{"compound": "boron nitride", "space_group": "P-6m2", "system": "2D sheet, 3 monolayers", "method": "HSE03", "E_vac − E_VBM [eV]": 6.45}